DFT results

compound; system; method; remark; result
gaseous IrF6; name: iridium hexafluoride; ωB97X-D3(BJ); -; "net Hirshfeld charge on the Ir atom 0.87 e; q_Hirshfeld per F atom -0.15 e; Hirshfeld ρ_s(Ir) 1.86; integrated spin density on each F atom (Hirshfeld partitioning) 0.19"
gaseous IrH2⁻; singlet, anion of: iridium dihydride; ωB97X-D3(BJ); a ground state's spin is unsure; "net Hirshfeld charge on the Ir atom -0.74 e; q_Hirshfeld per H atom -0.13 e"
gaseous IrCl(OH); name: chloro(hydroxo)iridium; ωB97X-D3(BJ); -; "net Hirshfeld charge on the Ir atom 0.30 e; net Hirshfeld charge on the Cl atom -0.17 e; total Hirshfeld charge on the hydroxido ligand -0.13 e; Hirshfeld ρ_s(Ir) 2.41; Hirshfeld ρ_s(Cl) 0.27; Hirshfeld spin population of the OH ligand 0.31"
gaseous IrFCl3⁺; singlet, cation of: trichlorofluoroiridium; ωB97X-D3(BJ); -; "net Hirshfeld charge on the Ir atom 0.66 e; net Hirshfeld charge on the F atom -0.07 e; q_Hirshfeld per Cl atom 0.14 e"
gaseous IrCl3(NH2); name: amidotrichloroiridium; ωB97X-D3(BJ); -; "net Hirshfeld charge on the Ir atom 0.36 e; least positive Hirshfeld partial charge among the chlorine atoms -0.18 e; most positive Cl net atomic charge by Hirshfeld partitioning -0.12 e; sum of Hirshfeld atomic charges in the amido ligand 0.12 e; Hirshfeld ρ_s(Ir) 0.69; min. Hirshfeld spin on one Cl atom 0.07"
gaseous Ir(EtCp)(CO)2⁺; doublet, cation of: dicarbonyl(ethylcyclopentadienyl)iridium; ωB97X-D3(BJ); -; "net Hirshfeld charge on the Ir atom 0.21 e; q_Hirshfeld(EtCp) 0.50 e; Hirshfeld partial charge on each coordinated CO 0.14 e; Hirshfeld ρ_s(Ir) 0.50; Hirshfeld spin population on the ethylcyclopentadienyl ligand 0.32; Hirshfeld spin population per carbonyl ligand 0.09"
gaseous Ir(MeCp)⁻; quartet, anion of: (methylcyclopentadienyl)iridium; ωB97X-D3(BJ); -; "net Hirshfeld charge on the Ir atom -0.45 e; net Hirshfeld charge on the C₅H₄Me ligand -0.55 e; Hirshfeld ρ_s(Ir) 2.54; Hirshfeld ρ_spin(MeCp) 0.46"
gaseous IrOCl4; name: tetrachlorooxoiridium; ωB97X-D3(BJ); -; "net Hirshfeld charge on the Ir atom 0.53 e; net Hirshfeld charge on the O atom -0.09 e; least positive Hirshfeld partial charge among the chlorine atoms -0.20 e; most positive Cl net atomic charge by Hirshfeld partitioning -0.02 e; Hirshfeld ρ_s(Ir) 0.44; Hirshfeld ρ_s(O) 0.47"
gaseous Ir(hfac)(CO)⁺; doublet, cation of: carbonyl(hexafluoroacetylacetonato)iridium; ωB97X-D3(BJ); -; "net Hirshfeld charge on the Ir atom 0.63 e; Hirshfeld charge on the hexafluoroacetylacetonato ligand 0.15 e; Hirshfeld charge on the CO ligand 0.22 e; Hirshfeld ρ_s(Ir) 0.99; Hirshfeld spin population on the hexafluoroacetylacetonato ligand 0.01; spin population (Hirshfeld) of coordinated CO 0.00"
gaseous IrMe(CO)4; name: tetracarbonyl(methyl)iridium; ωB97X-D3(BJ); -; "net Hirshfeld charge on the Ir atom 0.04 e; net Hirshfeld charge on the Me ligand -0.12 e; lowest CO ligand charge (Hirshfeld) 0.01 e; Hirshfeld charge of the most positive CO ligand 0.04 e"
gaseous IrCl(PF3)⁺; doublet, cation of: chloro(trifluorophosphine)iridium; ωB97X-D3(BJ); -; "net Hirshfeld charge on the Ir atom 0.47 e; net Hirshfeld charge on the Cl atom 0.08 e; Hirshfeld charge on the PF3 ligand 0.44 e; Hirshfeld ρ_s(Ir) 0.83; Hirshfeld ρ_s(Cl) 0.18; Hirshfeld spin population on the trifluorophosphine ligand -0.01"
gaseous IrS2⁻; singlet, anion of: iridium disulfide; ωB97X-D3(BJ); -; "net Hirshfeld charge on the Ir atom -0.26 e; q_Hirshfeld per S atom -0.37 e"